Simulation summary

- C2H5N7O4 (No. 14): r²SCAN+rVV10 calculated electronic band gap 2.49 eV
- Ag5Au3 (No. 10): N12 average DOS within approximately ±0.2 eV of the Fermi level 0.256 states/eV per atom
- Ti2RhNiAg2Al2 (P4mm): HSE calculated electronic band gap 0.00 eV
- zircon scandium vanadate, +3% biaxial strain in the (001) plane: PET-OMAD-S+D3(BJ) (machine-learned potential) energy difference ΔE with respect to the unstrained lattice 16.56 meV per atom, mean in-plane stress (negative in compression) 7.291 GPa
- C14H8S6 (No. 14), at 3 GPa: PET-OMat-S+D3(BJ) (machine-learned potential) lowest q = 0 optical phonon frequency ν_opt (minus sign if imaginary) 14.76 1/cm
- FeMnPtAu5 (No. 25): SevenNet-0 (machine-learned potential) (remark: doubtful: it relaxed to a cell whose proportions differ from the given one's by over 8%) formation enthalpy 0.04 eV per atom
- Cd5Zn2Se2Te5 (R3m): SevenNet-0 (machine-learned potential) lowest q = 0 optical phonon frequency ν_opt (minus sign if imaginary) 16.02 1/cm
- Mg4LaAl3 (No. 123), on the lattice of Mg4LaGa3: r²SCAN single-crystal elastic constant C33 108.5 GPa, single-crystal elastic constant C44 39.87 GPa, Hill-averaged Poisson ratio 0.265, longitudinal sound velocity vl (polycrystalline) 6.181 km s⁻¹, transverse acoustic velocity vT in polycrystalline form 3.497 km s⁻¹, θD from elastic constants 409.8 K
- AgSmS2 (No. 166): SCAN+rVV10 atomic volume 21.4 Å³/atom
- MgYPd (P-62m): PET-OMat-S (machine-learned potential) formation enthalpy -0.70 eV per atom
- Mg3Dy (No. 225): BLYP+U+SOC (remark: not the ground state) average DOS within approximately ±0.2 eV of the Fermi level 0.508 states/eV per atom, highest spin moment of any atom 4.963 Bohr magnetons, max. abs. orbital moment on a single atom 2.731 Bohr magnetons
- C12H14Cl2P2O8 (No. 2): HSE06+D3(BJ) (remark: doubtful) electron effective mass 2.63 mₑ
- HfAg5 (No. 123): MACE-MPA-0 (machine-learned potential) atomic volume 18.7 Å³/atom
- Mo3Si4C7 (No. 160): SevenNet-l3i5 (machine-learned potential) single-crystal elastic constant C11 355.7 GPa, single-crystal elastic constant C12 173.2 GPa, single-crystal elastic constant C13 165.7 GPa, single-crystal elastic constant C33 339.1 GPa, single-crystal elastic constant C44 -260.5 GPa
- Bi3SbSTe5 (R3m): PET-OMat-S+D3(BJ) (machine-learned potential) formation enthalpy -0.22 eV per atom
- Pb3SiC (No. 46): PET-OMAD-S (machine-learned potential) atomic volume 22.7 Å³/atom